{"compound": "Sb at the Σ13 (510)[001] symmetric tilt grain boundary in bcc Mo", "system": "substituting for Mo 2.2 Å from the boundary plane, one solute atom per 0.76 nm²", "method": "DFT-r2SCAN", "remark": "this method missed its lab check", "dopant or impurity segregation energy, bulk Mo substitutional site as zero (negative if trapped) [eV]": -0.86}